Relaxed structures from a DFT study of the gas-phase ligand exchange Zr(CH3)2F2 + Al(CH3)3 → Zr(CH3)3F + Al(CH3)2F

They can include metastable forms and fragments. Learned potentials proposed many of the starting structures.

A free molecule (2 C, 2 F, 6 H and 1 Zr atoms, singlet), relaxed in ωB97X-D3(BJ):
11
pbc="F F F"
Zr 0.798 0.471 0.002
C -1.161 1.154 -0.752
H -1.524 0.478 -1.548
H -1.912 1.15 0.059
H -1.129 2.176 -1.172
C 0.447 -1.575 0.751
H -0.327 -1.569 1.54
H 0.089 -2.23 -0.064
H 1.355 -2.038 1.177
F 1.33 1.583 1.459
F 2.035 0.4 -1.451

A free molecule (3 C, 1 F, 9 H and 1 Zr atoms, singlet), relaxed in ωB97X-D3(BJ):
14
pbc="F F F"
Zr -0.237 0.359 -0.489
C 1.716 -0.537 -1.013
H 1.871 -1.467 -0.433
H 1.809 -0.793 -2.084
H 2.546 0.15 -0.761
C 0.058 1.585 1.329
H 0.279 2.646 1.115
H -0.839 1.554 1.977
H 0.903 1.18 1.917
C -1.62 -1.291 0.017
H -2.676 -1.078 -0.226
H -1.564 -1.508 1.101
H -1.333 -2.215 -0.519
F -0.914 1.414 -1.932

The products' complex (1 Al, 5 C, 2 F, 15 H and 1 Zr atoms, singlet), relaxed in ωB97X-D3(BJ):
24
pbc="F F F"
Zr -0.846 -0.377 -0.666
C -1.868 0.838 -2.186
H -2.953 0.875 -1.977
H -1.498 1.879 -2.236
H -1.734 0.384 -3.185
C -2.396 -1.326 0.581
H -1.966 -1.983 1.357
H -3.072 -1.937 -0.044
H -3.001 -0.555 1.093
F -0.347 0.76 1.107
F 1.268 0.087 -0.561
Al 1.457 0.937 1.029
C 1.914 2.8 0.721
H 1.293 3.256 -0.068
H 2.968 2.916 0.414
H 1.779 3.407 1.633
C -0.223 -2.26 -1.626
H 0.489 -2.055 -2.447
H 0.273 -2.946 -0.917
H -1.098 -2.786 -2.051
C 2.262 -0.286 2.305
H 1.802 -1.288 2.262
H 2.155 0.075 3.342
H 3.343 -0.417 2.121

An intermediate (1 Al, 5 C, 2 F, 15 H and 1 Zr atoms, singlet), relaxed in ωB97X-D3(BJ):
24
pbc="F F F"
Zr -0.66 -0.362 -1.345
C -1.68 1.425 -2.112
H -1.734 1.454 -3.213
H -2.709 1.453 -1.709
H -1.168 2.342 -1.764
C -2.072 -1.981 -0.883
H -3.034 -1.547 -0.555
H -2.26 -2.645 -1.744
H -1.689 -2.596 -0.047
F -0.942 0.361 0.64
F 0.095 -1.048 -2.97
Al 0.761 0.326 1.246
C 1.318 2.164 1.583
H 1.136 2.819 0.713
H 0.772 2.604 2.435
H 2.393 2.235 1.822
C 1.631 -0.282 -0.565
H 1.716 -1.322 -0.929
H 2.535 -0.166 0.062
H 1.838 0.383 -1.425
C 0.914 -1.168 2.492
H 1.962 -1.361 2.78
H 0.356 -0.981 3.425
H 0.519 -2.106 2.064

An intermediate (1 Al, 5 C, 2 F, 15 H and 1 Zr atoms, singlet), relaxed in ωB97X-D3(BJ):
24
pbc="F F F"
Zr -0.607 -0.864 -0.746
C -2.05 0.405 -1.822
H -3 -0.166 -1.83
H -2.24 1.37 -1.326
H -1.764 0.591 -2.871
C -1.795 -2.57 -0.016
H -1.171 -3.349 0.459
H -2.544 -2.234 0.723
H -2.333 -3.044 -0.856
F -0.883 0.391 0.996
F 0.292 -1.62 -2.259
Al 0.849 0.916 0.884
C 1.511 1.731 2.517
H 1.381 1.065 3.387
H 2.586 1.972 2.447
H 0.983 2.672 2.744
C 1.53 -1.006 0.532
H 1.848 -1.447 -0.428
H 1.143 -1.817 1.176
H 2.491 -0.71 0.994
C 0.897 1.768 -0.9
H 0.272 2.674 -0.947
H 1.946 2.084 -1.047
H 0.658 1.187 -1.811
